Relaxed structures from a DFT study of a Ge vacancy near the interface of HfO2 on Ge(001)

They can include metastable forms and reference structures, such as a clean host or a free molecule. Learned potentials proposed many of the starting structures, and made any amorphous part.

A periodic cell (Ge87H4Hf37O86, charge -4), relaxed in r2SCAN:
214
Lattice="11.3521 0 0 0 11.3521 0 -0.0988 -0.4446 27.7928" pbc="T T T"
Ge 7.781 5.666 0.294
Ge 0.501 2.552 0.492
Ge 6.226 7.92 0.513
Ge 11.004 8.833 0.515
Ge 2.724 0.073 0.626
Ge 5.16 3.265 0.724
Ge 3.435 5.091 0.668
Ge 8.697 0.104 0.755
Ge 9.688 6.998 1.591
Ge 6.987 9.933 1.762
Ge 4.345 7.05 1.879
Ge 4.213 1.428 1.996
Ge 10.149 1.501 2.045
Ge 1.545 4.216 1.961
Ge 1.303 9.94 1.964
Ge 6.976 4.199 2.051
Ge 11.289 5.699 3.133
Ge 2.798 8.437 3.25
Ge 8.453 8.482 3.21
Ge 5.663 -0.021 3.298
Ge 8.548 2.847 3.361
Ge 0.01 -0.037 3.511
Ge 2.781 2.741 3.482
Ge 5.632 5.663 3.476
Ge 7.109 1.352 4.736
Ge 9.958 4.307 4.731
Ge 1.373 7.014 4.685
Ge 4.222 9.879 4.703
Ge 4.228 4.19 4.838
Ge 7.096 7.109 4.781
Ge 9.858 9.825 4.759
Ge 1.407 1.364 4.929
Ge 8.464 -0.083 6.189
Ge 5.691 2.762 6.188
Ge 11.3 2.833 6.222
Ge 2.776 5.609 6.185
Ge 8.525 5.685 6.194
Ge 11.318 8.413 6.151
Ge 5.623 8.477 6.178
Ge 2.841 11.245 6.239
Ge 4.276 1.337 7.627
Ge 9.891 1.348 7.601
Ge 7.099 4.203 7.587
Ge 4.193 7.04 7.599
Ge 1.385 9.811 7.607
Ge 7.053 9.85 7.631
Ge 1.376 4.229 7.66
Ge 9.933 7.046 7.671
Ge 2.824 2.755 9.027
Ge 8.513 2.802 9.035
Ge 5.651 5.611 8.992
Ge 11.226 11.169 8.996
Ge 5.642 -0.099 9.072
Ge 0.051 5.683 9.12
Ge 2.693 8.317 9.073
Ge 8.54 8.528 9.079
Ge 1.374 1.236 10.328
Ge 7.083 1.353 10.435
Ge 7.15 6.948 10.396
Ge 4.146 9.794 10.416
Ge 4.23 4.205 10.462
Ge 9.923 4.24 10.47
Ge 1.13 7.268 10.738
Ge 10.143 9.646 10.659
Ge 8.629 -0.055 11.746
Ge 5.617 8.318 11.742
Ge 0.01 2.663 11.752
Ge 2.718 5.665 11.786
Ge 5.649 2.735 11.852
Ge 2.636 11.134 11.866
Ge 8.75 5.848 11.973
Ge 7.08 9.875 12.985
Ge 4.132 1.258 13.142
Ge 7.286 4.14 13.053
Ge 1.422 4.097 13.186
Ge 10.04 1.257 13.331
Ge 4.145 6.997 13.278
Ge 1.122 9.693 13.357
Ge 5.892 5.643 14.29
Ge 5.54 11.112 14.418
Ge 9.026 3.123 14.493
Ge 8.207 8.398 14.603
Ge 3.083 8.834 14.602
Ge 2.692 2.547 14.662
Ge 10.933 4.622 14.653
O 6.83 7.171 14.768
Ge 0.297 0.189 14.959
Ge 9.985 6.732 15.236
O 4.429 9.971 15.316
H 6.289 0.497 15.554
O 1.488 1.494 15.617
O 3.588 2.882 16.148
H 0.071 4.262 16.074
O 5.881 5.223 16.067
O 8.784 2.9 16.332
O 2.938 5.609 16.298
O 2.614 8.456 16.286
O 7.705 8.908 16.285
O 11.239 7.33 16.383
O 10.73 0.053 16.538
O 8.728 6.041 16.548
Hf 6.558 7.148 16.889
O 8.01 0.383 17.292
O 4.939 7.998 17.329
O 4.317 0.569 17.388
Hf 1.828 6.886 17.357
O 2.077 10.703 17.425
O 5.841 3.019 17.486
Hf 7.551 4.104 17.465
Hf 4.022 4.426 17.485
Hf 4.008 9.796 17.515
Hf 2.445 1.36 17.704
Hf 6.221 1.083 17.948
Hf 9.77 1.473 17.947
O 2.139 3.378 18.088
O 10.027 8.854 18.073
Hf 8.155 9.845 18.144
O 0.271 5.783 18.232
Hf 9.87 6.831 18.242
Hf 0.273 10.181 18.239
O 6.061 10.254 18.248
O 6.055 5.581 18.398
O 7.767 7.666 18.534
O 0.496 1.02 18.652
O 8.027 2.511 18.832
O 10.465 3.255 18.822
O 3.002 5.829 18.775
O 1.594 8.432 18.839
O 8.562 5.11 18.917
O 9.68 -0.262 19.006
Hf 0.809 4.17 19.299
O 3.871 9.808 19.548
O 4.236 3.72 19.705
O 2.828 1.097 19.75
O 5.748 0.939 19.858
Hf 6.954 6.397 19.977
O 10.055 6.871 20.189
O 7.731 10.081 20.162
O 0.411 10.28 20.221
Hf 9.064 3.633 20.448
O 6.016 8.095 20.507
Hf 5.702 10.164 20.547
Hf 3.446 5.433 20.72
Hf 4.376 2.058 20.793
O 1.28 2.888 20.813
Hf 2.355 9.022 20.766
Hf 0.958 0.899 20.887
O 10.191 1.559 20.917
O 1.318 5.493 20.888
Hf 9.489 10.51 21.125
O 7.87 5.146 21.24
O 3.349 7.327 21.3
O 5.401 5.737 21.4
O 10.558 4.397 21.57
Hf 10.937 6.697 21.93
O 4.175 9.477 22.01
O 2.002 10.748 22.018
O 9.491 8.721 22.07
O 5.452 0.211 22.239
O 8.17 2.908 22.163
O 0.88 8.274 22.159
O 5.385 3.006 22.343
O 3.07 4.26 22.343
O 8.334 0.15 22.447
O 3.2 1.632 22.392
Hf 5.196 7.685 22.416
O 10.901 -0.18 22.541
Hf 1.058 3.978 22.574
Hf 6.738 4.417 22.766
O 6.733 9.147 22.811
Hf 9.689 1.752 22.939
Hf 3.654 -0.224 23.287
O 0.411 2.095 23.296
O 6.844 6.627 23.295
O 9.584 6.432 23.422
O 0.775 5.749 23.505
Hf 0.6 9.774 23.558
Hf 8.368 8.155 23.724
Hf 6.764 -0.247 23.818
Hf 3.881 3.104 23.834
O 5.001 4.662 24.348
O 4.592 7.422 24.31
O 2.473 9.767 24.336
O 9.658 3.352 24.456
O 1.964 3.672 24.563
O 7.472 4.41 24.645
O 10.38 8.999 24.605
O 5.008 10.378 24.658
O 9.284 0.943 24.756
O 3.144 1.339 24.848
O 6.705 1.593 24.754
O 8.004 9.861 24.943
Hf 9.401 5.314 25.149
O 0.313 -0.129 25.169
Hf 1.184 1.71 25.238
Hf 6.069 6.174 25.299
Hf 1.542 5.696 25.459
O 8.084 6.887 25.525
Hf 8.218 2.466 25.682
Hf 3.77 8.805 25.653
Hf 9.732 10.595 25.71
O 2.273 7.471 25.793
O 11.085 5.701 26.132
O -0.022 2.547 26.627
O 5.412 7.765 26.652
O 2.725 4.83 26.834
O 8.678 4.15 26.93
O 8.46 0.639 27.042
O 6.198 5.161 27.022
H 0.206 8.094 26.962
H 5.499 2.367 27.109
O 3.394 9.977 27.224
O 1.632 0.917 27.555
O 9.807 9.823 27.668

A periodic cell (Ge87H4Hf37O86, charge +3, net moment 1 μB), relaxed in r2SCAN:
214
Lattice="11.3521 0 0 0 11.3521 0 -0.0988 -0.4446 27.7928" pbc="T T T"
Ge 0.357 2.503 0.489
Ge 8.19 5.553 0.529
Ge 5.907 7.965 0.51
Ge 11.132 8.806 0.484
Ge 2.668 0.146 0.586
Ge 3.345 5.03 0.645
Ge 5.168 3.277 0.651
Ge 8.817 11.3 0.722
Ge 9.861 7.058 1.693
Ge 7.11 9.812 1.732
Ge 4.245 1.429 1.924
Ge 1.496 4.145 1.938
Ge 4.234 6.932 1.942
Ge 6.976 4.135 2.049
Ge 1.337 9.977 1.971
Ge 10.128 1.428 2.083
Ge -0.008 5.663 3.168
Ge 5.709 11.275 3.198
Ge 2.826 8.482 3.256
Ge 8.531 8.458 3.26
Ge 2.829 2.735 3.442
Ge 8.55 2.803 3.366
Ge 0.061 -0.035 3.538
Ge 5.688 5.652 3.463
Ge 7.13 1.311 4.696
Ge 9.975 4.284 4.718
Ge 1.416 7.042 4.667
Ge 4.292 9.896 4.68
Ge 4.268 4.187 4.803
Ge 7.14 7.096 4.779
Ge 9.923 9.847 4.77
Ge 1.479 1.382 4.915
Ge 5.742 2.764 6.144
Ge 2.849 5.657 6.138
Ge 0.033 8.444 6.142
Ge 2.94 -0.058 6.21
Ge 8.54 -0.048 6.164
Ge 0.031 2.869 6.199
Ge 8.574 5.686 6.176
Ge 5.702 8.511 6.16
Ge 7.154 4.217 7.545
Ge 4.356 1.382 7.615
Ge 9.948 1.412 7.568
Ge 1.487 4.273 7.611
Ge 4.285 7.055 7.56
Ge 10 7.07 7.624
Ge 1.476 9.86 7.551
Ge 7.135 9.922 7.585
Ge 0.072 -0.032 8.947
Ge 5.771 -0.032 9.034
Ge 2.919 2.832 9.003
Ge 8.612 2.883 9.011
Ge 5.743 5.657 8.972
Ge 2.857 8.46 9.017
Ge 8.567 8.512 9.017
Ge 0.082 5.687 9.06
Ge 1.499 1.37 10.357
Ge 7.211 1.426 10.379
Ge 4.326 4.271 10.429
Ge 7.23 6.995 10.394
Ge 4.302 9.897 10.375
Ge 10.045 9.927 10.418
Ge 10.003 4.31 10.475
Ge 1.406 7.178 10.525
Ge 5.686 8.371 11.722
Ge 2.843 -0.092 11.796
Ge 0.09 2.768 11.786
Ge 5.804 2.83 11.843
Ge 8.724 0.116 11.879
Ge 2.856 5.705 11.909
Ge 8.922 6.014 11.927
Ge 7.489 4.272 12.917
Ge 7.073 10.01 12.93
Ge 1.312 9.729 13.017
Ge 4.287 1.374 13.147
Ge 1.493 4.157 13.254
Ge 4.282 7.066 13.337
Ge 10.144 1.454 13.44
Ge 6.114 5.715 14.227
Ge 5.563 -0.183 14.463
Ge 2.724 2.506 14.648
Ge 9.135 3.448 14.556
Ge 8.174 8.652 14.605
Ge 3.069 8.858 14.572
Ge 0.411 0.013 14.718
O 6.967 7.29 14.739
Ge 11.259 4.798 14.96
O 4.372 10.045 15.268
O 1.605 1.264 15.45
O 0.207 6.612 15.446
H 6.364 0.433 15.636
Ge 10.065 7.571 15.751
O 6.236 5.267 15.987
O 11.094 10.494 16.084
O 3.403 2.873 16.237
O 8.478 3.147 16.195
H 0.374 4.078 16.234
O 2.492 8.477 16.216
O 7.669 9.042 16.314
O 3.11 5.666 16.428
O 8.955 6.32 16.52
Hf 6.59 7.205 16.849
O 4.979 8.097 17.184
Hf 1.837 6.871 17.33
O 4.329 0.638 17.388
Hf 7.287 4.078 17.438
O 10.394 8.341 17.433
Hf 4.066 9.899 17.491
O 2.184 10.719 17.463
O 8.159 0.501 17.609
Hf 2.371 1.385 17.635
O 5.617 3.029 17.576
Hf 3.856 4.354 17.69
O 0.155 5.861 18.019
Hf 0.382 10.064 18.032
O 0.257 1.032 18.077
Hf 6.207 1.134 18.059
O 2.021 3.37 18.167
Hf 8.052 9.88 18.175
O 6.077 10.361 18.183
O 5.726 5.678 18.339
Hf 9.693 6.625 18.443
O 7.77 7.745 18.607
Hf 9.746 1.454 18.654
O 8.215 5.232 18.812
O 1.582 8.388 18.786
O 2.672 5.733 18.913
O 7.877 2.662 18.977
O 10.342 3.433 18.984
O 9.847 10.505 19.021
Hf 0.748 4.323 19.33
O 3.914 9.868 19.529
O 2.754 1.212 19.735
O 5.639 0.972 19.92
O 4.137 3.809 19.878
Hf 6.622 6.454 19.936
O 0.876 10.553 19.987
O 7.63 10.245 20.168
O 10.029 6.082 20.331
Hf 8.884 3.978 20.479
O 5.892 8.18 20.497
O 10.049 1.292 20.668
Hf 2.359 9.17 20.688
Hf 5.646 10.273 20.67
O 1.162 2.962 20.802
Hf 4.28 2.099 20.89
Hf 3.259 5.48 20.876
O 1.09 5.501 21.041
Hf 1.112 0.925 21.112
Hf 9.392 10.489 21.17
O 7.657 5.374 21.256
O 3.256 7.4 21.292
O 5.229 5.799 21.478
O 10.307 3.849 21.902
O 9.426 8.574 21.866
Hf 10.903 6.784 22.02
O 0.818 8.339 22.029
O 4.129 9.579 22.024
O 7.917 3.02 22.064
O 2.007 10.742 22.137
O 5.345 0.37 22.314
O 10.911 -0.299 22.412
O 2.961 1.681 22.36
Hf 5.065 7.785 22.42
O 8.296 0.247 22.468
O 2.897 4.411 22.542
O 5.168 3.104 22.552
Hf 0.871 3.933 22.637
O 6.672 9.276 22.712
Hf 9.553 1.927 22.842
Hf 6.611 4.494 22.791
O 0.349 1.956 23.213
O 6.69 6.747 23.32
Hf 3.606 -0.125 23.398
O 9.424 6.422 23.351
Hf 0.617 9.748 23.519
O 0.552 5.764 23.552
Hf 8.283 8.189 23.642
Hf 6.713 -0.177 23.853
Hf 3.704 3.268 23.997
O 4.537 7.492 24.331
O 2.48 9.756 24.315
O 9.522 3.401 24.433
O 10.317 8.945 24.436
O 1.672 3.656 24.647
O 9.574 0.957 24.688
O 4.803 4.74 24.712
O 7.303 4.663 24.661
O 4.983 10.471 24.707
O 2.997 1.402 24.86
O 6.984 1.585 24.857
O 7.991 9.909 24.866
Hf 9.259 5.389 25.093
O 0.37 -0.28 25.172
Hf 0.991 1.65 25.228
Hf 6.038 6.328 25.291
O 8.045 7.062 25.444
Hf 1.356 5.699 25.504
Hf 9.76 10.518 25.623
Hf 3.618 8.809 25.665
Hf 8.523 2.285 25.849
O 2.127 7.479 25.758
O 10.905 5.718 26.188
O 10.983 2.368 26.638
O 5.225 7.815 26.662
O 8.592 4.139 26.91
O 2.583 4.855 26.852
O 8.59 0.492 27.016
H 5.545 2.459 27.026
H 0.366 8.008 26.969
O 3.302 9.999 27.221
O 1.543 0.973 27.509
O 6.708 6.065 27.579
O 9.9 9.713 27.601

A periodic cell (Ge87H4Hf37O86, charge +1, net moment 1 μB), relaxed in r2SCAN:
214
Lattice="11.3521 0 0 0 11.3521 0 -0.0988 -0.4446 27.7928" pbc="T T T"
Ge 0.343 2.496 0.495
Ge 8.172 5.543 0.529
Ge 5.894 7.953 0.515
Ge 11.121 8.787 0.494
Ge 2.654 0.141 0.588
Ge 5.145 3.27 0.65
Ge 3.325 5.021 0.664
Ge 8.813 11.281 0.724
Ge 9.845 7.044 1.702
Ge 7.099 9.798 1.737
Ge 4.232 1.418 1.929
Ge 1.48 4.129 1.956
Ge 6.961 4.121 2.046
Ge 4.223 6.92 1.952
Ge 1.326 9.963 1.971
Ge 10.117 1.412 2.089
Ge 11.325 5.647 3.185
Ge 5.693 11.261 3.207
Ge 8.515 8.443 3.273
Ge 2.811 8.47 3.268
Ge 8.534 2.789 3.371
Ge 0.05 -0.056 3.545
Ge 2.815 2.714 3.457
Ge 5.677 5.636 3.472
Ge 7.116 1.296 4.706
Ge 9.959 4.266 4.732
Ge 1.401 7.026 4.684
Ge 4.275 9.882 4.692
Ge 4.253 4.175 4.814
Ge 7.123 7.084 4.793
Ge 9.907 9.833 4.787
Ge 1.462 1.357 4.925
Ge 2.916 -0.081 6.228
Ge 8.519 -0.059 6.18
Ge 0.01 2.835 6.207
Ge 5.727 2.75 6.156
Ge 2.837 5.636 6.154
Ge 8.563 5.675 6.188
Ge 0.017 8.428 6.162
Ge 5.681 8.497 6.171
Ge 4.339 1.365 7.63
Ge 9.945 1.381 7.597
Ge 1.455 4.245 7.613
Ge 7.142 4.205 7.561
Ge 4.254 7.059 7.582
Ge 9.98 7.052 7.648
Ge 1.454 9.848 7.581
Ge 7.123 9.891 7.599
Ge -0.001 -0.103 8.99
Ge 5.751 -0.053 9.044
Ge 2.898 2.815 9.013
Ge 8.601 2.868 9.021
Ge 5.73 5.654 8.974
Ge 2.791 8.399 9.043
Ge 8.593 8.555 9.034
Ge 0.11 5.681 9.055
Ge 1.463 1.337 10.351
Ge 7.203 1.404 10.398
Ge 4.296 4.282 10.44
Ge 7.236 7.009 10.373
Ge 4.256 9.871 10.369
Ge 10.008 4.311 10.466
Ge 1.207 7.284 10.601
Ge 10.201 9.711 10.569
Ge 5.679 8.369 11.714
Ge 2.816 -0.11 11.808
Ge 8.776 0.076 11.817
Ge 0.079 2.756 11.793
Ge 5.792 2.835 11.828
Ge 2.797 5.755 11.846
Ge 8.919 6.023 11.921
Ge 7.493 4.272 12.914
Ge 7.072 10.042 12.886
Ge 4.276 1.372 13.131
Ge 1.309 9.724 13.096
Ge 1.51 4.171 13.227
Ge 4.261 7.062 13.32
Ge 10.143 1.423 13.452
Ge 6.107 5.719 14.206
Ge 5.589 -0.16 14.451
Ge 9.148 3.429 14.533
Ge 2.738 2.534 14.646
Ge 8.176 8.658 14.561
Ge 3.108 8.883 14.574
Ge 0.45 0.034 14.739
O 6.965 7.299 14.731
Ge 11.269 4.798 14.936
O 4.436 10.052 15.298
O 1.604 1.334 15.509
O 0.252 6.618 15.485
H 6.387 0.484 15.621
Ge 10.098 7.59 15.729
O 6.263 5.274 15.986
O 11.09 10.556 16.131
O 3.447 2.902 16.233
O 8.501 3.145 16.198
H 0.376 4.078 16.217
O 2.553 8.491 16.245
O 7.7 9.044 16.301
O 3.138 5.682 16.435
O 8.977 6.341 16.517
Hf 6.623 7.213 16.827
O 5.02 8.099 17.213
Hf 1.849 6.881 17.31
O 4.343 0.646 17.392
Hf 7.311 4.086 17.416
O 10.415 8.353 17.442
Hf 4.078 9.894 17.469
O 2.197 10.73 17.468
O 8.174 0.51 17.61
Hf 2.391 1.399 17.606
O 5.645 3.035 17.582
Hf 3.885 4.366 17.688
Hf 6.221 1.139 18.048
O 0.171 5.864 18.032
Hf 0.39 10.075 18.027
O 0.287 1.052 18.129
O 2.055 3.369 18.173
Hf 8.067 9.886 18.157
O 6.093 10.367 18.184
O 5.728 5.676 18.344
Hf 9.714 6.637 18.429
O 7.788 7.755 18.604
Hf 9.76 1.463 18.654
O 8.23 5.242 18.797
O 1.597 8.387 18.789
O 2.681 5.732 18.916
O 7.906 2.672 18.987
O 10.364 3.442 18.985
O 9.856 10.516 19.025
Hf 0.775 4.329 19.319
O 3.925 9.872 19.522
O 2.776 1.21 19.754
O 5.659 0.982 19.915
O 4.155 3.811 19.89
Hf 6.636 6.466 19.915
O 0.882 10.547 19.992
O 7.64 10.244 20.164
O 10.034 6.091 20.328
Hf 8.901 3.99 20.462
O 5.9 8.187 20.491
Hf 5.653 10.28 20.649
O 10.059 1.298 20.671
Hf 2.369 9.172 20.673
O 1.175 2.969 20.802
Hf 4.295 2.099 20.893
Hf 3.27 5.483 20.875
O 1.1 5.502 21.039
Hf 1.128 0.929 21.087
O 7.668 5.385 21.237
Hf 9.398 10.493 21.164
O 3.266 7.404 21.292
O 5.24 5.806 21.471
O 10.316 3.853 21.903
O 9.432 8.577 21.867
Hf 10.909 6.781 22.016
O 0.825 8.338 22.025
O 4.142 9.588 22.016
O 7.927 3.032 22.053
O 2.014 10.75 22.132
O 5.354 0.379 22.308
O 10.912 -0.3 22.414
O 2.976 1.692 22.371
Hf 5.077 7.792 22.41
O 8.299 0.256 22.462
O 5.179 3.119 22.569
Hf 0.881 3.931 22.634
O 2.907 4.422 22.55
O 6.683 9.278 22.712
Hf 9.562 1.932 22.837
Hf 6.627 4.505 22.767
O 0.352 1.96 23.218
O 6.694 6.749 23.314
Hf 3.612 -0.12 23.391
O 9.428 6.417 23.35
O 0.56 5.763 23.546
Hf 0.623 9.749 23.509
Hf 8.288 8.187 23.64
Hf 6.721 -0.176 23.847
Hf 3.707 3.273 24.007
O 4.545 7.501 24.321
O 2.488 9.757 24.303
O 9.51 3.399 24.43
O 10.327 8.941 24.434
O 7.284 4.669 24.646
O 9.585 0.952 24.683
O 1.674 3.656 24.651
O 4.99 10.477 24.701
O 4.768 4.748 24.768
O 3 1.403 24.865
O 6.996 1.577 24.862
O 8 9.909 24.86
Hf 9.244 5.384 25.094
O 0.379 -0.284 25.171
Hf 0.993 1.646 25.238
Hf 6.027 6.328 25.291
O 8.042 7.063 25.441
Hf 1.353 5.696 25.506
Hf 9.769 10.512 25.624
O 2.13 7.477 25.742
Hf 3.615 8.809 25.662
Hf 8.538 2.272 25.856
O 10.895 5.714 26.173
O 10.969 2.361 26.635
O 5.212 7.811 26.663
O 8.578 4.134 26.898
O 2.537 4.859 26.88
O 8.596 0.478 27.012
H 5.516 2.457 27.021
H 0.35 7.984 26.978
O 3.285 10.004 27.205
O 1.532 0.973 27.5
O 6.694 6.055 27.563
O 9.896 9.698 27.592

A periodic cell (Ge87H4Hf37O86, charge +4), relaxed in r2SCAN:
214
Lattice="11.3521 0 0 0 11.3521 0 -0.0988 -0.4446 27.7928" pbc="T T T"
Ge 0.365 2.508 0.486
Ge 8.198 5.558 0.53
Ge 5.911 7.971 0.508
Ge 11.139 8.816 0.486
Ge 2.675 0.147 0.588
Ge 3.351 5.034 0.641
Ge 5.178 3.282 0.659
Ge 8.819 11.309 0.722
Ge 9.868 7.064 1.696
Ge 7.114 9.819 1.731
Ge 4.25 1.433 1.929
Ge 1.501 4.152 1.936
Ge 4.239 6.938 1.943
Ge 1.345 9.987 1.98
Ge 10.131 1.438 2.081
Ge 6.984 4.145 2.056
Ge 0.001 5.671 3.167
Ge 5.716 11.28 3.2
Ge 2.833 8.486 3.257
Ge 8.537 8.467 3.256
Ge 2.833 2.745 3.442
Ge 8.561 2.813 3.369
Ge 0.063 -0.02 3.538
Ge 5.696 5.665 3.465
Ge 7.135 1.321 4.694
Ge 9.985 4.294 4.726
Ge 1.423 7.049 4.666
Ge 4.303 9.902 4.685
Ge 4.274 4.197 4.801
Ge 7.15 7.106 4.782
Ge 9.93 9.856 4.766
Ge 1.483 1.398 4.919
Ge 5.749 2.774 6.138
Ge 2.855 5.669 6.136
Ge 0.04 8.454 6.135
Ge 2.946 -0.049 6.204
Ge 8.553 -0.039 6.158
Ge 0.044 2.89 6.213
Ge 8.584 5.697 6.18
Ge 5.715 8.517 6.168
Ge 7.161 4.227 7.539
Ge 1.483 9.861 7.544
Ge 4.361 1.393 7.604
Ge 9.946 1.428 7.566
Ge 1.505 4.299 7.628
Ge 4.295 7.058 7.56
Ge 10.018 7.087 7.625
Ge 7.147 9.945 7.587
Ge 0.109 -0.002 8.935
Ge 5.776 -0.014 9.025
Ge 2.936 2.843 8.998
Ge 8.612 2.896 9.008
Ge 5.749 5.657 8.966
Ge 2.88 8.485 9.013
Ge 8.577 8.506 9.026
Ge 0.086 5.718 9.084
Ge 1.518 1.394 10.358
Ge 7.198 1.45 10.37
Ge 4.346 4.266 10.428
Ge 7.222 6.999 10.397
Ge 4.322 9.914 10.37
Ge 9.952 10.072 10.358
Ge 10.009 4.314 10.472
Ge 1.495 7.16 10.541
Ge 5.687 8.378 11.719
Ge 2.855 -0.081 11.78
Ge 0.098 2.78 11.78
Ge 5.804 2.833 11.848
Ge 8.679 0.162 11.908
Ge 2.896 5.67 11.925
Ge 8.92 6.012 11.91
Ge 7.49 4.269 12.916
Ge 7.068 10.001 12.944
Ge 1.317 9.731 12.965
Ge 4.289 1.373 13.152
Ge 1.492 4.153 13.262
Ge 4.297 7.059 13.335
Ge 10.143 1.48 13.432
Ge 6.125 5.717 14.231
Ge 5.542 -0.202 14.462
Ge 2.709 2.487 14.644
Ge 9.134 3.461 14.568
Ge 8.181 8.654 14.616
Ge 3.049 8.826 14.557
Ge 0.376 -0.001 14.697
O 6.974 7.291 14.735
Ge 11.26 4.8 14.967
O 4.322 10.039 15.239
O 1.598 1.217 15.405
O 0.196 6.611 15.428
H 6.338 0.399 15.641
Ge 10.059 7.568 15.757
O 6.235 5.269 15.982
O 11.088 10.463 16.055
O 3.368 2.851 16.237
O 8.469 3.15 16.194
H 0.379 4.077 16.237
O 2.451 8.463 16.188
O 7.662 9.044 16.314
O 3.097 5.655 16.423
O 8.951 6.316 16.515
Hf 6.579 7.205 16.85
O 4.962 8.1 17.153
Hf 1.828 6.864 17.333
O 4.321 0.632 17.383
Hf 7.273 4.075 17.445
O 10.393 8.334 17.431
Hf 4.06 9.9 17.495
O 2.175 10.71 17.453
O 8.149 0.499 17.605
Hf 2.358 1.375 17.647
O 5.6 3.026 17.565
Hf 3.836 4.343 17.69
O 0.241 1.02 18.049
O 0.146 5.855 18.009
Hf 0.377 10.056 18.03
Hf 6.197 1.133 18.062
O 2.003 3.366 18.165
Hf 8.042 9.88 18.178
O 6.067 10.359 18.18
O 5.724 5.68 18.332
Hf 9.684 6.62 18.445
O 7.762 7.742 18.602
Hf 9.736 1.45 18.651
O 8.208 5.228 18.814
O 1.579 8.385 18.779
O 2.664 5.729 18.911
O 7.86 2.658 18.971
O 10.331 3.426 18.982
O 9.841 10.501 19.015
Hf 0.734 4.321 19.335
O 3.907 9.863 19.527
O 2.743 1.21 19.725
O 5.627 0.967 19.919
O 4.128 3.807 19.872
Hf 6.614 6.449 19.94
O 0.871 10.553 19.98
O 7.623 10.247 20.168
O 10.029 6.075 20.328
Hf 8.877 3.973 20.482
O 5.887 8.177 20.496
O 10.043 1.288 20.662
Hf 2.353 9.166 20.691
Hf 5.64 10.269 20.674
O 1.155 2.957 20.801
Hf 4.272 2.099 20.889
Hf 3.253 5.477 20.875
O 1.085 5.499 21.043
Hf 1.102 0.921 21.119
Hf 9.387 10.487 21.169
O 7.652 5.37 21.259
O 3.251 7.397 21.291
O 5.223 5.795 21.476
O 10.302 3.845 21.899
O 9.422 8.572 21.863
Hf 10.898 6.783 22.019
O 0.813 8.338 22.028
O 4.122 9.574 22.023
O 7.912 3.016 22.066
O 2.002 10.736 22.135
O 5.34 0.366 22.315
O 10.909 -0.298 22.407
O 2.953 1.674 22.355
Hf 5.059 7.781 22.421
O 8.292 0.243 22.47
O 5.163 3.1 22.546
O 2.893 4.405 22.538
Hf 0.866 3.932 22.638
O 6.666 9.274 22.71
Hf 9.548 1.925 22.842
Hf 6.605 4.491 22.796
O 0.345 1.954 23.212
O 9.42 6.423 23.35
O 6.686 6.744 23.32
Hf 3.601 -0.129 23.398
Hf 0.612 9.747 23.52
O 0.545 5.763 23.555
Hf 8.279 8.189 23.641
Hf 6.707 -0.179 23.855
Hf 3.702 3.266 23.994
O 4.535 7.491 24.333
O 2.474 9.755 24.319
O 9.521 3.401 24.434
O 10.311 8.947 24.435
O 1.671 3.657 24.646
O 9.563 0.958 24.69
O 4.81 4.738 24.697
O 7.306 4.66 24.666
O 4.977 10.466 24.707
O 2.995 1.401 24.857
O 6.972 1.586 24.856
O 7.985 9.908 24.867
Hf 9.262 5.39 25.091
O 0.363 -0.277 25.17
Hf 0.99 1.651 25.223
Hf 6.039 6.327 25.288
O 8.043 7.061 25.444
Hf 1.354 5.701 25.504
Hf 9.754 10.52 25.621
Hf 3.617 8.809 25.665
Hf 8.509 2.291 25.843
O 2.124 7.48 25.765
O 10.905 5.723 26.193
O 10.993 2.372 26.639
O 5.225 7.812 26.663
O 2.593 4.852 26.848
O 8.594 4.141 26.915
O 8.587 0.498 27.018
H 5.559 2.457 27.038
H 0.381 8.019 26.973
O 3.311 9.996 27.23
O 1.548 0.971 27.517
O 6.715 6.07 27.589
O 9.904 9.719 27.608
